Simulation summary

1. VTiCN (R3m, rhombohedral): r²SCAN density 5.579 g/cm³, mean distance to the nearest neighbour 2.085 Å, lattice constant a 2.967 Å, lattice constant c 14.62 Å, mean distance from the V site to its 6 nearest neighbours 2.086 Å
2. VMnSr₂O₆ (P4/mmm, tetragonal): GGA-PBEsol density 5.685 g/cm³, mean distance to the nearest neighbour 2.043 Å, lattice constant a 3.824 Å, lattice constant c 7.531 Å, mean distance from the V site to its 6 nearest neighbours 1.898 Å
3. SnGeO₄ (P3̄m1, trigonal): rVV10 density 5.609 g/cm³, mean distance to the nearest neighbour 2.055 Å, lattice constant a 3.105 Å, lattice constant c 9.053 Å, mean distance from the O site to its 3 nearest neighbours 2.055 Å
4. LuTlO₂ (R3̄m, rhombohedral): GGA-PBE density 10.24 g/cm³, mean distance to the nearest neighbour 2.437 Å, lattice constant a 3.437 Å, lattice constant c 19.56 Å, mean distance from the Tl site to its 6 nearest neighbours 2.927 Å
5. ZrGeSi₂O₈ (C2, monoclinic): r²SCAN density 2.956 g/cm³, mean distance to the nearest neighbour 1.660 Å, lattice constant a 7.338 Å, lattice constant b 7.295 Å, lattice constant c 7.306 Å, β of the conventional cell 91.02 °
6. SnZr₅N₆ (C2/m, monoclinic): GGA-PBEsol density 7.437 g/cm³, mean distance to the nearest neighbour 2.292 Å, lattice constant a 5.636 Å, lattice constant b 9.759 Å, lattice constant c 5.669 Å, β of the conventional cell 109.3 °
7. B₄N₃Sb (Pmm2, orthorhombic): PBE+D3(BJ) density 3.191 g/cm³, mean distance to the nearest neighbour 1.491 Å, lattice constant a 2.652 Å, lattice constant b 6.501 Å, lattice constant c 6.248 Å, mean distance from the Sb site to its 3 nearest neighbours 2.297 Å
8. germanium diselenide (P3̄m1, trigonal): PBE+D3(BJ) density 5.736 g/cm³, mean distance to the nearest neighbour 2.574 Å, lattice constant a 3.601 Å, lattice constant c 5.943 Å, mean distance from the Ge site to its 6 nearest neighbours 2.574 Å; vs measured: GeSe2 (layered, α-GeS2 type, P21/c): density 4.39 g/cm³
9. HZO (P2₁2₁2, orthorhombic): r²SCAN density 7.510 g/cm³, lattice constant a 4.933 Å, lattice constant b 5.223 Å, lattice constant c 5.727 Å, shortest distance from Zr to another atom 2.048 Å
10. Heusler SnCuRh₂, (001) in-plane biaxial strain of +1.2%: GGA-PBE density 10.64 g/cm³, mean distance to the nearest neighbour 2.700 Å, shortest distance from Rh to its first shell of neighbours 2.700 Å, longest distance from Rh to its first shell of neighbours 2.700 Å, strain normal to the (001) plane -1.584 %
11. FeZnO₂ (P4/mmm, tetragonal): GGA-PBEsol density 6.523 g/cm³, mean distance to the nearest neighbour 2.111 Å, lattice constant a 2.985 Å, lattice constant c 4.378 Å, mean distance from the Fe site to its 6 nearest neighbours 2.137 Å
12. CrWP₄ (Cm, monoclinic): GGA-PBE density 7.142 g/cm³, mean distance to the nearest neighbour 2.256 Å, lattice constant a 11.01 Å, lattice constant b 3.089 Å, lattice constant c 4.919 Å, β of the conventional cell 90.01 °
13. K₃As₅O₉ (P31m, trigonal): GGA-PBEsol density 3.110 g/cm³, mean distance to the nearest neighbour 1.914 Å, lattice constant a 8.286 Å, lattice constant c 5.711 Å, mean distance from the K site to its 7 nearest neighbours 2.988 Å
14. HfSnS2Se2 (P3m1): PBE+D3(BJ) density 6.117 g/cm³, mean distance to the nearest neighbour 2.610 Å, lattice constant a 3.702 Å, lattice constant c 11.88 Å, mean distance from the Sn site to its 6 nearest neighbours 2.640 Å
15. Ta₃C₂ (P6₃/mmc, hexagonal): GGA-PBE density 14.04 g/cm³, mean distance to the nearest neighbour 2.177 Å, lattice constant a 3.153 Å, lattice constant c 15.57 Å, mean distance from the Ta site to its first shell of neighbours 2.206 Å
16. TaP4 (P4/mmm): GGA-PBEsol density 6.190 g/cm³, mean distance to the nearest neighbour 2.296 Å, lattice constant a 5.070 Å, lattice constant c 3.182 Å, mean distance from the P site to its 5 nearest neighbours 2.485 Å
17. Hg₂PCl (R3m, rhombohedral): GGA-PBE density 6.447 g/cm³, mean distance to the nearest neighbour 2.576 Å, lattice constant a 4.368 Å, lattice constant c 21.87 Å, mean distance from the P site to its 4 nearest neighbours 2.512 Å
18. Nb₃ZrHfN₅ (Imm2, orthorhombic): GGA-PBE density 9.144 g/cm³, mean distance to the nearest neighbour 2.220 Å, lattice constant a 3.156 Å, lattice constant b 4.464 Å, lattice constant c 15.95 Å, mean distance from the Nb site to its 6 nearest neighbours 2.238 Å
19. Ni2PCl (P-4m2): GGA-PBE density 4.793 g/cm³, mean distance to the nearest neighbour 2.215 Å, lattice constant a 3.108 Å, lattice constant c 6.592 Å, mean distance from the Ni site to its 4 nearest neighbours 2.267 Å
20. Ca4NSbBr2 (I-4m2): GGA-PBEsol density 3.651 g/cm³, mean distance to the nearest neighbour 2.691 Å, lattice constant a 5.801 Å, lattice constant c 12.32 Å, mean distance from the Ca site to its first shell of neighbours 2.813 Å
21. Ga₄InP₂As₃ (R3m, rhombohedral): GGA-PBEsol density 4.982 g/cm³, mean distance to the nearest neighbour 2.412 Å, lattice constant a 4.001 Å, lattice constant c 49.07 Å, mean distance from the As site to its 4 nearest neighbours 2.466 Å
22. cubic BaCl2 (Fm-3m): PBE+D3(BJ) density 3.572 g/cm³, mean distance to the nearest neighbour 3.156 Å, lattice constant a 7.288 Å, shortest distance from Ba to another atom 3.156 Å; vs measured: a = 7.311 Å (fluorite); BaCl2 (Pnma): density 3.87 g/cm³
23. InBaKP₂ (P4̄m2, tetragonal): GGA-PBEsol density 3.125 g/cm³, mean distance to the nearest neighbour 3.022 Å, lattice constant a 5.013 Å, lattice constant c 7.470 Å, mean distance from the K site to its 6 nearest neighbours 3.463 Å
24. Al₂GaN₃ (P6₃mc, hexagonal): LDA density 4.346 g/cm³, mean distance to the nearest neighbour 1.893 Å, lattice constant a 3.114 Å, lattice constant c 15.08 Å
25. Sn₃Si₃N₈ (R3, rhombohedral): r²SCAN density 5.385 g/cm³, mean distance to the nearest neighbour 1.802 Å, lattice constant a 9.776 Å, lattice constant c 6.175 Å, mean distance from the Sn site to its 4 nearest neighbours 2.008 Å
26. NbZrC (P2/m, monoclinic): LDA density 7.255 g/cm³, mean distance to the nearest neighbour 2.180 Å, lattice constant a 5.204 Å, lattice constant b 3.221 Å, lattice constant c 5.469 Å, β of the conventional cell 101.7 °
27. MoRu₂Ge₂Si₄ (Cm, monoclinic): GGA-PBE density 7.071 g/cm³, mean distance to the nearest neighbour 2.493 Å, lattice constant a 12.41 Å, lattice constant b 3.362 Å, lattice constant c 6.747 Å, β of the conventional cell 112.0 °
28. Cd₂CaS₃ (Cmmm, orthorhombic): GGA-PBEsol density 4.226 g/cm³, mean distance to the nearest neighbour 2.589 Å, lattice constant a 5.150 Å, lattice constant b 14.60 Å, lattice constant c 3.773 Å, mean distance from the Ca site to its 8 nearest neighbours 3.068 Å
29. HfTiO4 (Pc): GGA-PBEsol density 7.487 g/cm³, mean distance to the nearest neighbour 1.909 Å, lattice constant a 4.934 Å, lattice constant b 4.950 Å, lattice constant c 5.311 Å, β of the conventional cell 96.72 °; vs measured: HfTiO4 (Pbcn): density 7.21 g/cm³
30. Ti₂TaS₄Se₂ (P3̄m1, trigonal): PBE+D3(BJ) density 5.447 g/cm³, mean distance to the nearest neighbour 2.454 Å, lattice constant a 3.385 Å, lattice constant c 17.30 Å, mean distance from the Ti site to its 6 nearest neighbours 2.469 Å
31. LiGa (Fd-3m): GGA-PBEsol density 4.386 g/cm³, mean distance to the nearest neighbour 2.662 Å, lattice constant a 6.147 Å, mean distance from the Ga site to its 8 nearest neighbours 2.662 Å; vs measured: a = 6.208 Å (NaTl type (B32))
32. InGaO₃ (R3̄, rhombohedral): GGA-PBEsol density 6.916 g/cm³, mean distance to the nearest neighbour 1.987 Å, lattice constant a 5.237 Å, lattice constant c 14.11 Å, mean distance from the In site to its 6 nearest neighbours 2.192 Å